DFT results

tetragonal Ba1 Cl2 Na4 S2 [P4/mmm]
functional: PET-MAD-S 1.6 (machine-learned potential)
remark: without LO-TO splitting
top zone-centre optical mode: 320 cm⁻¹